Computed values

r2SCAN+rVV10 predicts that BaNa4P2 (R-3m, no. 166) has a formation energy of -0.7 eV/atom. r²SCAN gives Sn3Ni12Fe (P4/mmm, no. 123) a formation energy of -0.1 eV/atom. r2SCAN+rVV10 gives BaCaS2 (P4/nmm) a formation energy of -2.4 eV/atom. r2SCAN+U predicts that Co2LaSr3O8 (Cm, no. 8) has a formation energy of -2.5 eV/atom. r²SCAN gives Pd9Mn2Y (P4/mmm, no. 123) a formation energy of -0.5 eV/atom. r²SCAN predicts that VTaCuS4 (Imma, no. 74) has a formation energy of -1.1 eV/atom. r²SCAN gives InRh8 (I4/mmm, no. 139) a formation energy of 0.0 eV/atom. r²SCAN predicts that Mn2Pd3Ga (Cmmm) has a formation energy of -0.6 eV/atom. r²SCAN gives ReSnF6 (Fm-3m, no. 225) a formation energy of -2.3 eV/atom. r²SCAN predicts that In2Ra3O5F2 (I4/mmm, no. 139) has a formation energy of -2.7 eV/atom. r2SCAN+U predicts that TiFeBa2O6 (P3m1, no. 156) has a formation energy of -2.8 eV/atom. r²SCAN gives Ir6RuFe5 (Immm, no. 71) a formation energy of -0.1 eV/atom. r2SCAN+rVV10 predicts that PtTe (R-3m) has a formation energy of -0.3 eV/atom. r2SCAN+rVV10 predicts that TmSm2Tl3Se6 (C2/m, no. 12) has a formation energy of -1.6 eV/atom. r2SCAN+rVV10 predicts that NaICl2 (R-3m, no. 166) has a formation energy of -1.2 eV/atom. r²SCAN predicts that Cu3Si (Cmmm, no. 65) has a formation energy of 0.0 eV/atom. As measured, Cu3Si (phase not stated) has a formation enthalpy of -13.6 kJ/mol, or -0.0352 eV/atom. r²SCAN gives CuTi8Sb2 (C2/m, no. 12) a formation energy of -0.3 eV/atom. r²SCAN predicts that TiMn3Ag3S8 (R-3m, no. 166) has a formation energy of -0.8 eV/atom. r²SCAN gives La3Ni2Si3 (Cmcm) a formation energy of -0.7 eV/atom. r²SCAN predicts that Rh2VNb5 (P-4m2, no. 115) has a formation energy of -0.3 eV/atom. r2SCAN+rVV10 gives ReSbO2F8 (P21/c, no. 14) a formation energy of -2.3 eV/atom. r²SCAN gives Rh4YBa (F-43m, no. 216) a formation energy of -0.4 eV/atom. r²SCAN gives CaLaB12 (Fm-3m) a formation energy of -0.6 eV/atom. r2SCAN+rVV10 gives CsBSe3 (P21/c, no. 14) a formation energy of -0.7 eV/atom.